Calculated properties

Formula, Space group, Case, Method, Remark, Result
"aminated monoclinic HfO2(001), with 3.8 bridging NH2 and 3.8 bridging OH per nm²", -, "Si atom (in C3H9Si; bonded to 3 C, and to N of the surface) of reacted SiMe3Cl (split into C3H9Si (on N) and Cl (on Hf)), coverage 0.95 per nm²", r2SCAN ΔSCF on r2SCAN+rVV10 geometries, "its lab check passed, but had no case like this; the surface is metastable, as it has a lower form; other products may be lower", "core-level Si 2p3/2 binding energy (from the vacuum level of the adsorbate-free surface, calibrated to one measured line) 105.51 eV"
tantalum carbide, No. 225, "B bound to the Ta vacancy, 3 C around B, vacancy creation plus B insertion, α-boron and elemental Ta reservoirs", r2SCAN meta-GGA, not checked against measurements, solution energy (without zero-point energy) 4.15 eV
an isolated pair of neutral Sb and Pt atoms, -, "lowest electronic state found, classical scattering by the repulsive part of the potential, by centre-of-mass energy", scalar-relativistic ωB97M-V, not checked against measurements, momentum-transfer cross section (at 100 eV) 5.70 Å²; momentum-transfer cross section (at 300 eV) 3.80 Å²; momentum-transfer cross section (at 1000 eV) 2.19 Å²; momentum-transfer cross section (at 3000 eV) 1.24 Å²
CHNC_ads on iridium (111), -, -, optB88-vdW//rev-vdW-DF2, the same calculation in rev-vdW-DF2 missed its lab check, "formation energy (against CH4(g), NH3(g) and H2(g)) 3.46 eV"
otherwise H-covered Si(111), -, "reaction SnH4(g) → SnH3* + H* (dissociative adsorption) at two neighbouring top atoms (bare Si and bare Si), 1.15 nm² cell", r2SCAN+rVV10, -, zero-point correction to the reaction energy (from the separated reactants to the product) 0.07 eV
CH3CH(CH3)OH_ads on copper (111), -, -, detailed balance with unit sticking on optB88-vdW//rev-vdW-DF2, the same calculation in rev-vdW-DF2 missed its lab check on binding energies, log10 of the desorption rate constant in s⁻¹ (200 °C) 10.1; log10 of the desorption rate constant in s⁻¹ (300 °C) 11.1; log10 of the desorption rate constant in s⁻¹ (400 °C) 11.8
CH2CHCH2(ads) → CH2CCH2(ads) + H(ads) on Ni-terminated δ-Ni2Si(100) (axes b < a < c), -, -, harmonic transition-state theory on RPBE//rev-vdW-DF2, -, "log10 of the forward rate constant in s⁻¹ (200 °C) -0.9; log10 of the forward rate constant in s⁻¹ (300 °C) 1.5; log10 of the forward rate constant in s⁻¹ (400 °C) 3.1; log10 of the backward rate constant in s⁻¹ (300 °C, per site at unit coverages) 7.6"
hydrogen interstitial near the heterointerface of an amorphous ZrO2 film on amorphous Al2O3, -, "amorphous ZrO2 layer, 3.3 Å away from interface 1, bonded to 1 oxygen when the charge is +1 and to 2 zirconium when it is -1", HSE06 hybrid DFT, one site in one model, "net spin moment (charge state +1) 0.00 μB; length of the H atom's shortest bond, to O (charge state +1) 0.968 Å; intrinsic atomic orbital (IAO) charge of the H atom (charge state +1) 0.36 e"
electron-attachment-induced cleavage of vapor-phase RuCl3Br into neutral RuCl2Br and the atomic chlorine anion, -, -, ωB97M-V//ωB97X-D3(BJ), not checked against measurements; a ground state's spin is unsure, thermochemical threshold energy at 0 K -1.21 eV
dissociation of adsorbed NH2N into adsorbed NHN and H on Ru(0001), -, -, harmonic transition-state theory on rev-vdW-DF2, this method missed its lab check on barriers, "log10 of the forward rate constant in s⁻¹ (200 °C) 4.0; log10 of the forward rate constant in s⁻¹ (300 °C) 5.7; log10 of the forward rate constant in s⁻¹ (400 °C) 6.9; log10 of the backward rate constant in s⁻¹ (300 °C, per site at unit coverages) 4.2"
WO3, P21/c, "H on O's site, on the 4e site with 2 W neighbours at a mean 1.91 Å, with the pure elements as reservoirs", HSE06 hybrid DFT, a lower state may be missing; not checked against measurements, formation energy with Fermi level in mid gap 2.12 eV; most stable charge with Fermi level in mid gap 1 e; formation energy with Fermi level at valence band top (charge +1) 0.56 eV; formation energy with Fermi level at valence band top (charge 0) 3.39 eV
interfacial P at coincident Mo(110)/TiN(001), -, "area per solute 0.84 nm², supercell with 12:10 surface cells, rotation angle 26.2°, in-plane strains in TiN of -1.9% and -4.1%", DFT (PBEsol), "not checked against measurements; an idealized interface, with no sites tried inside the TiN", segregation energy from a substitutional site in bulk Mo (negative if bound) (most stable site) -2.87 eV
"Si(OH)3-H oxidation at the Si-H bond (oxidant: H2O2, solvent: water)", -, "extra explicit H2O: 3, etchant: 1 mol/L, reaction type: multistep oxidation", ωB97M-V/SMD//B3LYP-D4, this method missed its lab check, "Gibbs energy of the reactant complex relative to the separated reactants (25 °C) 19.0 kJ/mol; Gibbs energy of the first transition state relative to the separated reactants (Si-O forms and H transfer, 25 °C) 76.4 kJ/mol; Gibbs energy of the intermediate relative to the separated reactants (adduct, 25 °C) 75.1 kJ/mol; Gibbs energy of the second transition state relative to the separated reactants (H-O forms, Si-H breaks, O-O breaks and H transfer, 25 °C) 128.3 kJ/mol; Gibbs energy of the product complex relative to the separated reactants (25 °C) -433.7 kJ/mol"
dissociative ionization of gaseous GeFCl3 into GeFCl2 + Cl⁺ + 2 e⁻ by electron impact, -, -, r2SCAN-D4//ωB97X-D3(BJ), not checked against measurements, thermochemical threshold energy at 0 K 16.80 eV
the aqueous equilibrium [HfF(OH)(H2O)5]²⁺ + HF ⇌ [HfF2(H2O)6]²⁺, -, -, ωB97M-V/SMD//B3LYP-D4 with 12 explicit outer waters plus a DLPNO-CCSD(T) correction found without them, "not checked against measurements, and ωB97M-V/SMD's mean absolute error on binding constants is 1.8 log units", log10 of the equilibrium constant at 25 °C 3.7
melt-quenched amorphous InGaZnO4 (quench rate 270 K/ps), -, "O atom (bonded to 1 In and 2 Ga; 3.68 Å from the defect) at an O vacancy (charge +2; the missing O was bonded to 1 In and 2 Zn; nearest metals Zn at 1.9 Å, Zn at 2.3 Å, In at 2.4 Å, Zn at 3.3 Å and In at 3.3 Å)", LAK on r2SCAN geometries, such values missed their lab check; a learned potential made the glass, quadrupole coupling C_Q of ¹⁷O 4.31 MHz
wurtzite AlN with substitutional Zn (2.08% of cations) and substitutional O (2.08% of anions), -, "cell and ions relaxed to zero stress, single Al47ZnN47O SQS cell", r2SCAN+rVV10, -, mean Bader charge of Al 2.50 e; mean Bader charge of Zn 1.10 e; mean Bader charge of N -2.49 e; mean Bader charge of O -1.73 e
a-InGaZnO (In:Ga:Zn = 2:1:3), -, "Zn atom (bonded to 5 O; to 6 O without the defect; 2.51 Å from the defect) at an O vacancy (charge +2; the missing O was bonded to 2 In and 2 Zn; nearest metals Zn at 2.5 Å, Zn at 2.5 Å, In at 2.5 Å, In at 3.0 Å and Zn at 3.1 Å)", r2SCAN meta-GGA, "not checked against measurements; a learned potential made the glass; without the cell's charged background, about 0.2 eV higher per unit of positive charge; with the core hole its sign may differ", initial-state Zn 1s binding-energy shift (relative to its element's mean in the defect-free film) -0.26 eV; initial-state Zn 1s binding-energy shift (relative to the same atom without the defect) 0.21 eV
polar orthorhombic (Pca21) Hf0.5Zr0.5O2 with Ga on 6.25% of the cation sites and compensating vacancies on 1.56% of the O sites, -, "(111) film at +1% biaxial strain, one quasi-random Hf15Zr15Ga2O63 cell, uniform polarization reversal with the polar and spacer layers swapping roles", DFT (PBEsol), the same calculation in r2SCAN+rVV10 missed its lab check; real films switch at far lower fields, intrinsic coercive field from the path's steepest slope (forward) 9.0 MV/cm; intrinsic coercive field from the path's steepest slope (backward) 6.5 MV/cm
GeSi3, No. 115, "Er replacing Ge, alloy with ordered site occupancies", r2SCAN meta-GGA, "this charge state isn't settled; may be far off, from a poor partition", Bader charge of the Er atom (defect charge +1) 1.49 e
an O vacancy with added 2 H near the interface of amorphous HfO2 on amorphous InGa3Zn2O8, -, 5.8 Å into the amorphous HfO2 from interface 1, HSE06 hybrid DFT, one site in one model; one charge is only metastable; the passivant doesn't stay bonded at the defect; this method missed its lab check, transition level above valence band of amorphous InGa3Zn2O8 (+4/+3) 4.83 eV; transition level above valence band of amorphous InGa3Zn2O8 (+4/+2) 3.18 eV
amorphous Ta2O5 surface bearing 4.7 OH groups per nm², -, "reaction O-H* + Ru(PhEt)(Et-chd) → O-Ru(PhEt)(Et-chd·H)* (Ru(PhEt)(Et-chd) = (1-ethyl-1,4-cyclohexadiene)(ethylbenzene)ruthenium), A = 1.27 nm², P = 10 Pa", transition-state theory on optB88-vdW//r2SCAN+rVV10, "r2SCAN+rVV10 missed its lab check on sticking probabilities; a lower path may exist; a structure isn't fully relaxed; one patch of a glass that a learned potential made; the path runs on past a lower product; the product can fall back, so it assumes a further step that takes 1 s; the slab has a lower form; with estimated vibrations", "log10 of the net rate per site in s⁻¹, ignoring competing reactions (150 °C) -6.6; log10 of the net rate per site in s⁻¹, ignoring competing reactions (250 °C) -5.7; log10 of the net rate per site in s⁻¹, ignoring competing reactions (350 °C) -6.9; log10 of the net rate per site in s⁻¹, ignoring competing reactions (450 °C) -8.1"
4H-SiC, P63mc, "interstitial N next to interstitial N, 4H polytype, charge +1, spin 1/2, about C1 symmetry, nucleus: Si with 2 N at 1.67 to 1.73 Å and 3 C at 1.79 to 2.24 Å, 1.67 Å from the atom with the most spin", PBEsol on HSE06 geometries, this charge is never the stable one, net spin on the atom (in its Voronoi cell) 0.012 electrons
clean (100) surface of TiN, -, "surface Ti atom (bonded to 5 N, and to F of the adsorbate; 0.1 Å above the adsorbate-free surface's top heavy atom; one of 4 alike) beside reacted SF6 (split into F2S (with no bond to the surface) and 4 × F (on Ti)), adsorbate coverage of 0.86 per nm²", r2SCAN on r2SCAN+rVV10 geometries, other products may be lower, "Bader charge of Ti (ground state) 2.05 e; Bader charge of Ti (with the core hole, counting its charge) 1.69 e"